Formula, Symmetry, Functional, Result
CaRhSi2, Cmcm, r2SCAN, principal component of the electric field gradient at the calcium site 1.70 ×10²¹ V/m²; EFG asymmetry parameter η at the Ca site 0.08; absolute value of the nuclear quadrupole coupling constant of calcium 1.67 MHz; highest nuclear quadrupole resonance frequency of calcium 0.359 MHz; principal component of the electric field gradient at the rhodium site 5.34 ×10²¹ V/m²; EFG asymmetry parameter η at the Rh site 0.39
Zn4Te3Se, P-43m, r2SCAN+rVV10, principal component of the electric field gradient at the zinc site 0.032 ×10²¹ V/m²; EFG asymmetry parameter η at the Zn site 0.00; absolute value of the nuclear quadrupole coupling constant of zinc 0.094 MHz; highest nuclear quadrupole resonance frequency of zinc 0.028 MHz; principal component of the electric field gradient at the tellurium site -6.08 ×10²¹ V/m²; EFG asymmetry parameter η at the Te site 0.00
Fr4HfSe4, I-42m, r2SCAN+rVV10, principal component of the electric field gradient at the francium site 12.2 ×10²¹ V/m²; EFG asymmetry parameter η at the Fr site 0.18; principal component of the electric field gradient at the hafnium site -1.18 ×10²¹ V/m²; EFG asymmetry parameter η at the Hf site 0.00; absolute value of the nuclear quadrupole coupling constant of hafnium 96.4 MHz; highest nuclear quadrupole resonance frequency of hafnium 20.6 MHz
FeGeAsO, Pmc21, r2SCAN, principal component of the electric field gradient at the iron site 11.8 ×10²¹ V/m²; EFG asymmetry parameter η at the Fe site 0.12; principal component of the electric field gradient at the germanium site 9.22 ×10²¹ V/m²; EFG asymmetry parameter η at the Ge site 0.51; absolute value of the nuclear quadrupole coupling constant of germanium 43.7 MHz; highest nuclear quadrupole resonance frequency of germanium 7.13 MHz
SrCo2In9, P6/mmm, r2SCAN, principal component of the electric field gradient at the strontium site -1.12 ×10²¹ V/m²; EFG asymmetry parameter η at the Sr site 0.00; absolute value of the nuclear quadrupole coupling constant of strontium 8.25 MHz; highest nuclear quadrupole resonance frequency of strontium 1.38 MHz; principal component of the electric field gradient at the cobalt site -1.60 ×10²¹ V/m²; EFG asymmetry parameter η at the Co site 0.00
Ti3MnGa2C2, P3m1, r2SCAN, principal component of the electric field gradient at the manganese site -1.02 ×10²¹ V/m²; EFG asymmetry parameter η at the Mn site 0.00; absolute value of the nuclear quadrupole coupling constant of manganese 8.11 MHz; highest nuclear quadrupole resonance frequency of manganese 2.43 MHz
Ta4Mo5, I4/mmm, r2SCAN, principal component of the electric field gradient at the tantalum site -3.41 ×10²¹ V/m²; EFG asymmetry parameter η at the Ta site 0.61; absolute value of the nuclear quadrupole coupling constant of tantalum 262 MHz; highest nuclear quadrupole resonance frequency of tantalum 53.8 MHz
C8H20AuClN4O2, C2/c, r2SCAN+rVV10, principal component of the electric field gradient at the oxygen site -16.0 ×10²¹ V/m²; EFG asymmetry parameter η at the O site 0.92; absolute value of the nuclear quadrupole coupling constant of oxygen 9.90 MHz; highest nuclear quadrupole resonance frequency of oxygen 2.65 MHz; principal component of the electric field gradient at the chlorine site 2.70 ×10²¹ V/m²; EFG asymmetry parameter η at the Cl site 0.81
Ti2MnNiPt2Ga2, P-4m2, r2SCAN, principal component of the electric field gradient at the gallium site 4.33 ×10²¹ V/m²; EFG asymmetry parameter η at the Ga site 0.64; absolute value of the nuclear quadrupole coupling constant of gallium 17.9 MHz; highest nuclear quadrupole resonance frequency of gallium 9.55 MHz
Ti4Co2Zn5, P2/m, r2SCAN, principal component of the electric field gradient at the cobalt site 5.90 ×10²¹ V/m²; EFG asymmetry parameter η at the Co site 0.38; absolute value of the nuclear quadrupole coupling constant of cobalt 59.9 MHz; highest nuclear quadrupole resonance frequency of cobalt 12.6 MHz
Cs2PaI2Cl4, I4/mmm, r2SCAN+rVV10, principal component of the electric field gradient at the cesium site 2.42 ×10²¹ V/m²; EFG asymmetry parameter η at the Cs site 0.00; absolute value of the nuclear quadrupole coupling constant of cesium 0.201 MHz; highest nuclear quadrupole resonance frequency of cesium 0.043 MHz; principal component of the electric field gradient at the iodine site 7.47 ×10²¹ V/m²; EFG asymmetry parameter η at the I site 0.00
BaRuO4, P21/c, r2SCAN, principal component of the electric field gradient at the barium site 9.52 ×10²¹ V/m²; EFG asymmetry parameter η at the Ba site 0.13; absolute value of the nuclear quadrupole coupling constant of barium 54.4 MHz; highest nuclear quadrupole resonance frequency of barium 27.3 MHz; principal component of the electric field gradient at the ruthenium site -5.03 ×10²¹ V/m²; EFG asymmetry parameter η at the Ru site 0.67
CaAg4Si2, Cmmm, r2SCAN, principal component of the electric field gradient at the calcium site 0.35 ×10²¹ V/m²; EFG asymmetry parameter η at the Ca site 0.44; absolute value of the nuclear quadrupole coupling constant of calcium 0.345 MHz; highest nuclear quadrupole resonance frequency of calcium 0.072 MHz; principal component of the electric field gradient at the silicon site 1.21 ×10²¹ V/m²; EFG asymmetry parameter η at the Si site 0.10
Pb3Ga2Cl8, C2/m, r2SCAN+rVV10, principal component of the electric field gradient at the gallium site -0.57 ×10²¹ V/m²; EFG asymmetry parameter η at the Ga site 0.38; absolute value of the nuclear quadrupole coupling constant of gallium 2.34 MHz; highest nuclear quadrupole resonance frequency of gallium 1.20 MHz
Tl4WF7, C2/m, r2SCAN+U, principal component of the electric field gradient at the tungsten site 15.8 ×10²¹ V/m²; EFG asymmetry parameter η at the W site 0.75
Tl3AsPo3, R3m, r2SCAN+rVV10, principal component of the electric field gradient at the polonium site 115 ×10²¹ V/m²; EFG asymmetry parameter η at the Po site 0.01
Ti3Bi, Pm-3n, r2SCAN, principal component of the electric field gradient at the titanium site -2.03 ×10²¹ V/m²; EFG asymmetry parameter η at the Ti site 0.00; absolute value of the nuclear quadrupole coupling constant of titanium 12.1 MHz; highest nuclear quadrupole resonance frequency of titanium 2.60 MHz; principal component of the electric field gradient at the bismuth site 0.00 ×10²¹ V/m²
Ba2Pd3In4Sn, P-4m2, r2SCAN, principal component of the electric field gradient at the barium site 2.96 ×10²¹ V/m²; EFG asymmetry parameter η at the Ba site 0.77; absolute value of the nuclear quadrupole coupling constant of barium 16.9 MHz; highest nuclear quadrupole resonance frequency of barium 9.24 MHz; principal component of the electric field gradient at the tin site -13.7 ×10²¹ V/m²; EFG asymmetry parameter η at the Sn site 0.00
Li2BeBr4, I-42m, r2SCAN+rVV10, principal component of the electric field gradient at the lithium site 0.049 ×10²¹ V/m²; EFG asymmetry parameter η at the Li site 0.76; absolute value of the nuclear quadrupole coupling constant of lithium 0.047 MHz; highest nuclear quadrupole resonance frequency of lithium 0.026 MHz; principal component of the electric field gradient at the beryllium site 0.025 ×10²¹ V/m²; EFG asymmetry parameter η at the Be site 0.00
YPd4Au3, Pmma, r2SCAN, principal component of the electric field gradient at the yttrium site -1.21 ×10²¹ V/m²; EFG asymmetry parameter η at the Y site 0.01
Pb2GdSbO6, C2/m, r2SCAN, principal component of the electric field gradient at the lead site -5.41 ×10²¹ V/m²; EFG asymmetry parameter η at the Pb site 0.93; principal component of the electric field gradient at the gadolinium site -9.66 ×10²¹ V/m²; EFG asymmetry parameter η at the Gd site 0.65; absolute value of the nuclear quadrupole coupling constant of gadolinium 297 MHz; highest nuclear quadrupole resonance frequency of gadolinium 158 MHz
CaAl2(NH2)8, Pc, r2SCAN+rVV10, principal component of the electric field gradient at the calcium site -0.60 ×10²¹ V/m²; EFG asymmetry parameter η at the Ca site 0.80; absolute value of the nuclear quadrupole coupling constant of calcium 0.588 MHz; highest nuclear quadrupole resonance frequency of calcium 0.117 MHz
KAlP2S7, C2, r2SCAN, principal component of the electric field gradient at the potassium site 1.34 ×10²¹ V/m²; EFG asymmetry parameter η at the K site 0.53; absolute value of the nuclear quadrupole coupling constant of potassium 1.96 MHz; highest nuclear quadrupole resonance frequency of potassium 1.02 MHz; principal component of the electric field gradient at the aluminum site -0.72 ×10²¹ V/m²; EFG asymmetry parameter η at the Al site 0.33
Ba2BiCl, R-3m, r2SCAN+rVV10, principal component of the electric field gradient at the barium site 6.90 ×10²¹ V/m²; EFG asymmetry parameter η at the Ba site 0.00; absolute value of the nuclear quadrupole coupling constant of barium 39.4 MHz; highest nuclear quadrupole resonance frequency of barium 19.7 MHz; principal component of the electric field gradient at the bismuth site 17.6 ×10²¹ V/m²; EFG asymmetry parameter η at the Bi site 0.00
Ca3Pt7Cu2, R-3m, r2SCAN, principal component of the electric field gradient at the copper site -5.10 ×10²¹ V/m²; EFG asymmetry parameter η at the Cu site 0.00; absolute value of the nuclear quadrupole coupling constant of copper 27.1 MHz; highest nuclear quadrupole resonance frequency of copper 13.6 MHz
La3RhPd2, Cmmm, r2SCAN, principal component of the electric field gradient at the rhodium site -1.01 ×10²¹ V/m²; EFG asymmetry parameter η at the Rh site 0.08
La4Sn2As, I-42d, r2SCAN, principal component of the electric field gradient at the lanthanum site 7.49 ×10²¹ V/m²; EFG asymmetry parameter η at the La site 0.60; absolute value of the nuclear quadrupole coupling constant of lanthanum 37.3 MHz; highest nuclear quadrupole resonance frequency of lanthanum 7.69 MHz; principal component of the electric field gradient at the tin site 4.38 ×10²¹ V/m²; EFG asymmetry parameter η at the Sn site 0.83
Sc6In5Sn, Immm, r2SCAN, principal component of the electric field gradient at the tin site -15.9 ×10²¹ V/m²; EFG asymmetry parameter η at the Sn site 0.04
Cs2Cu2PuO6, C2/m, r2SCAN+U, principal component of the electric field gradient at the cesium site -2.53 ×10²¹ V/m²; EFG asymmetry parameter η at the Cs site 0.95; absolute value of the nuclear quadrupole coupling constant of cesium 0.210 MHz; highest nuclear quadrupole resonance frequency of cesium 0.041 MHz; principal component of the electric field gradient at the copper site 3.85 ×10²¹ V/m²; EFG asymmetry parameter η at the Cu site 0.61
CdCrSnS4, Imma, r2SCAN, principal component of the electric field gradient at the tin site -3.30 ×10²¹ V/m²; EFG asymmetry parameter η at the Sn site 0.53
Na4InSbO6, C2, r2SCAN, principal component of the electric field gradient at the indium site 5.28 ×10²¹ V/m²; EFG asymmetry parameter η at the In site 0.09; absolute value of the nuclear quadrupole coupling constant of indium 98.5 MHz; highest nuclear quadrupole resonance frequency of indium 16.4 MHz; principal component of the electric field gradient at the antimony site -2.08 ×10²¹ V/m²; EFG asymmetry parameter η at the Sb site 0.66
La8AuIn2, C2/m, r2SCAN, principal component of the electric field gradient at the indium site -6.19 ×10²¹ V/m²; EFG asymmetry parameter η at the In site 0.62; absolute value of the nuclear quadrupole coupling constant of indium 116 MHz; highest nuclear quadrupole resonance frequency of indium 18.6 MHz